HSE06 predicts that Ba10V6O25 in P-6 has a calculated smallest direct band-gap energy Eg,dir of 3.62 eV and a calculated Eg (with SOC) of 3.60 eV.
r²SCAN+rVV10 gives the (102) surface of MgGa2SiN4 in I-42m an IP of 5.3 eV.
r²SCAN+U gives MgCoHfO4 in No. 91 a volume per atom of 12 A^3/atom.
r²SCAN predicts that Sr9Lu3ScGa2O18 in No. 165 has a volume per atom of 14 A^3/atom.
r²SCAN predicts that the (10-11) surface plane of CaLu3CuAu3Si4 in No. 194 has a surface energy σ of 1.2 J/m².
HSE06 gives Bi7Ir(PO4)8 in No. 1 a calculated Eg (with SOC) of 3.37 eV.
LDA predicts that La2NiC in No. 63 has a formation energy per atom of -0.1 eV atom⁻¹.
DD-r²SCANH with spin-orbit coupling gives Mg4TeSe2S in Pmm2 a DD-r²SCANH Eg(min. direct) − Eg(fundamental) of 0.00 eV.
HSEsol predicts that MgBe2Te3 in Cc has a volume per atom of 25 A^3/atom.
r²SCAN predicts that La16MnIr7O48 in No. 2 has a bulk modulus B of 80 GPa.
GGA-PBEsol gives CsRh10Al8Te2 in No. 123 a shear modulus μ of 60 GPa and a Young's modulus of elasticity of 148 GPa.
r²SCAN predicts that Zr5Ge4 in P21/c has a bulk modulus B of 132 GPa.
r²SCAN gives Ga7Al9SiAs15 in No. 160 a bulk modulus B of 73 GPa.
r²SCAN gives KNb2CS2 in No. 164 an area-averaged γ of the equilibrium crystal shape (ECS) of 0.57 J/m², a dominant facet family's share of the equilibrium crystal shape (ECS) area of 75 %, an equilibrium morphology flatness of 1.18, a degree of elongation of the equilibrium particle shape of 1, an equilibrium morphology sphericity of 0.86 and an energy of formation for a particle 5 nanometres in size of -1.031 eV atom⁻¹.
r²SCAN gives the (110) surface of Ti6GeSi in P-4 a surface energy σ of 1.8 J/m².
r²SCAN+rVV10 gives BiHfS3Cl in No. 62 a formation energy per atom of -1.3 eV atom⁻¹.
r²SCAN gives the (10-10) surface plane of LiMnSe2 in No. 164 a WF of 5.6 eV.
r²SCAN gives Zr2Pb2C in No. 164 a density ρ of 8.92 g/cm^3, a formation energy with respect to competing phases of 137 meV/atom, a cohesive energy Ec of 5.43 eV atom⁻¹ and a Fermi-level density of states of 0.77 per eV per atom.
r²SCAN gives OsRh31Ge16 in No. 6 a formation energy per atom of -0.4 eV atom⁻¹.
r²SCAN predicts that TlGa3F12 in No. 166 has a shear modulus μ of 31 GPa and a Young's modulus of elasticity of 79 GPa.
r²SCAN+rVV10 gives Mg2GaAlAs2Te2 in No. 6 a density ρ of 4.19 g/cm^3, a formation energy with respect to competing phases of 107 meV/atom and a cohesive energy Ec of 3.36 eV atom⁻¹.
r²SCAN+U gives Li6Ba2Mg2Ti6O19 in R-3 a magnetic moment per atom of 0.0 Bohr magnetons per atom.
r²SCAN+rVV10 predicts that Sn5Se6 in No. 12 has a volume per atom of 27 A^3/atom.
r²SCAN+rVV10 predicts that SnAs in C2/m has a shear modulus μ of 22 GPa and a Young's modulus of elasticity of 54 GPa.
r²SCAN+rVV10 gives Si2SeS3 in No. 66 a volume per atom of 25 A^3/atom.
r²SCAN predicts that Ag7CmNbV7O8F32 in No. 1 has a volume per atom of 13 A^3/atom.
r²SCAN gives CuBe2BS4 in No. 31 a density ρ of 3.21 g/cm^3, a formation energy with respect to competing phases of 5 meV/atom and a cohesive energy Ec of 4.52 eV atom⁻¹.
HSE06+D3 gives SnS (stannous sulfide) in No. 62 a magnetic moment per atom of 0.0 Bohr magnetons per atom.
a search for surface states (r²SCAN) gives Al2Ge3O9 in P321 (face: (1 0 0), atoms: as cut) a calculated electronic gap of the surface of 0.14 eV.
GGA-PBEsol gives Pt5Cu in No. 139 a shear modulus μ of 81 GPa and a Young's modulus of elasticity of 222 GPa.
r²SCAN predicts that Ti4Ge4BiSb3 in No. 129 has a volume per atom of 19 A^3/atom.
r²SCAN predicts that Li4Mg2SiSe2 in No. 164 has a magnetic moment per atom of 0.0 Bohr magnetons per atom.